Q: What does DD-PBE0 on HSE06 geometries give for W replacing Hf neighboring a vacant O site (W_Hf–Va_O) in monoclinic hafnium(IV) oxide (P2₁/c, No. 14) (charge 0, spin 1, on the O site with 4 Hf at a mean 2.20 Å, about C1 symmetry, nucleus: Hf with 6 O at 2.02 to 2.24 Å, 3.36 Å from the atom with the most spin) (remark: hardly checked against measurements for such a metal; the isotropic part lacks core polarization)?
A: The ¹⁷⁷Hf isotropic hyperfine parameter a_iso is -10.5 MHz and the dipolar ¹⁷⁷Hf hyperfine coupling constant T (A∥ = a_iso + 2T) is -0.56 MHz.